Simulation summary

## ordered Hg$_{0.5}$Zn$_{0.5}$PbTe$_2$ (C2/m, No. 12), in the HgSn$_2$ZnTe$_4$ lattice
r2SCAN meta-GGA results
mean NN distance: 2.956 Å
Pb-site bond length averaged over the 6 nearest neighbours: 3.176 Å